At the r2SCAN+rVV10 level, an inhibitor layer of 3-hexyne (bound by hexyne → C6H9* + ½ H2) on clean Co(0001) surface (1.47 nm² cell) (remark: this method missed its lab check on layers' densities and losses) shows an incremental reaction energy per molecule from 0 to 0.7 molecules per nm² of -2.38 eV, an incremental reaction energy per molecule from 0.7 to 1.4 molecules per nm² of -2.33 eV, an incremental reaction energy per molecule from 1.4 to 2 molecules per nm² of -2.30 eV, an incremental reaction energy per molecule from 2 to 2.7 molecules per nm² of -1.88 eV, an incremental reaction energy per molecule from 2.7 to 3.4 molecules per nm² of -0.67 eV and an incremental reaction energy per molecule from 3.4 to 4.1 molecules per nm² of 0.41 eV. According to HSE06-D3(BJ)//r2SCAN+rVV10, an inhibitor layer of aniline (bound by aniline → C6H6N* + H*, opening a bond of the surface) on dried a-SiO2 with strained, exposed Si sites and 1.4 free OH/nm² (1.45 nm² cell) (remark: r2SCAN+rVV10 missed its lab check on layers' densities and losses; one patch of a glass that a learned potential made; sensitive to the site; the slab has a lower form) has an incremental reaction energy per molecule from 0 to 0.7 molecules per nm² of -2.81 eV.